Simulation summary

formula & system & functional & remark & avg. ICOHP(Cu–Cu) of intact backbonds before modification (lifted surface Cu bound to 3 added I) [eV] & average ICOHP of the intact back bonds to Cu after modification, for a lifted surface Cu atom bonded to 3 added I [eV] \\
\hline
Cu(111) slab, initially bare, with I surface coverage of 13.7 atoms per square nanometre & 0.66 nm² cell & r2SCAN+rVV10 & a rebuilt layer, which a real surface needn't reach; from a provisional projection; r2SCAN+rVV10's magnetism here may be an artefact & -0.91 & -0.79 \\